Computed values

1. α-cristobalite SiO2(101) with 4.9 single silanols per nm², band of the bend of CH bonded to two C (mixed with the motion of the slab's own bonds; the 8th highest in wavenumber of 8 such; one mode per cell) at the reacting site after the step O-H* + SiPh(OMe)3 → O-SiPh(OMe)2* + MeOH, 1.6 nm² cell: r2SCAN+rVV10 (remark: such values missed their lab check in r2SCAN+rVV10; the product may have lower forms; less sure, as it couples to atoms that were held) harmonic wavenumber 718 cm-1